Computed values

crystal  system  theory  remark  core-level Cu 2p3/2 binding energy (from the Fermi level, calibrated to one measured line) [eV]  core-level Cu 2p3/2 binding-energy shift (relative to the substrate's own line) [eV]
clean (100) surface of copper  surface Cu atom (bonded to 8 Cu, and to Mo of the adsorbate; level with the adsorbate-free surface's top heavy atom) beside reacted MoO2Cl2 (split into ClMoO2 (on Cu) and Cl (on Cu)), adsorbed at an areal density of 0.99/nm²  PBEsol ΔSCF on r²SCAN+rVV10 geometries  its lab check passed, but had no case like this; other products may be lower  932.89  0.08